Calculated properties

- monoclinic hafnium oxide, In$_{Hf}$–Nb$_{Hf}$ center, charge +1, spin 1/2, about C1 symmetry, nucleus: Hf with 7 O at 2.04 to 2.23 Å, 2.23 Å from the atom with the most spin: DD-PBE0 on HSE06 geometries net spin within the atom's Voronoi cell -0.012 electrons